formula & space group & method & atomic volume [Å^3/atom] \\
\hline
Ba-Zn-Sn compound BaZn2Sn & R-3m, no. 166 & SevenNet-0 (machine-learned potential) & 27.0 \\
Pd-Al compound PdAl & R-3m, no. 166 & DFT-HSE06 & 14.2 \\